Computed values

| Crystal | Space group | Case | Theory | Mean radial displacement of the defect's first coordination shell (positive outward) [Å] | max. displacement of host atoms [Å] |
|---|---|---|---|---|---|
| VNbS₄ | P6̄m2 | neutral vacant Nb site, 24-atom supercell | PBE+D3(BJ) | -0.007 | 0.055 |